rev-vdW-DF2 run on RhHF5(ads) on Rh(111) finished: shortest Rh(adsorbate)–Rh(surface) bond length = 2.71 Å, shortest F–Rh bond length between adsorbate and surface = 2.12 Å, shortest H–Rh bond length between adsorbate and surface = 1.75 Å, length of the longest Rh-F bond within the adsorbed species = 2.02 Å, d(Rh–H) in the adsorbate = 1.92 Å